Crystal	Case	Functional	Remark	Breaking N-Si bond distance at the TS [Å]	Absolute value of the transition-state imaginary frequency, frozen slab [cm-1]	Total net Bader charge of the adsorbed species in the TS geometry [e]	ZPE correction to the forward barrier [eV]
the reaction SiI2N(C(CH3)(NCH3))(CH3)* → Me-amd* + SiI2* on Si-terminated NiSi2(111)	Me-amd: N,N'-dimethylacetamidinate	rev-vdW-DF2	a reactant or product has no intact minimum	2.95	61	-0.73	-0.04
the reaction SiIN(C(CH3)(NCH3))(CH3)* → Me-amd* + SiI* on Si-terminated MnP-type RhSi(011) (axes b < a < c)	Me-amd: N,N'-dimethylacetamidinate	rev-vdW-DF2	-	2.59	45	-0.39	-0.05